First-principles data

Within r²SCAN, a P-on-In antisite next to substitutional Cd on the In site in zinc-blende InP [F$\bar{4}$3m, No. 216] (charge +1, atom: In with 4 P at 2.54 to 2.66 Å, 4.1 Å from the defect) is found to have a ground-state Bader charge of In of 0.82 e and a change in In Bader charge relative to the perfect crystal of 0.00 e.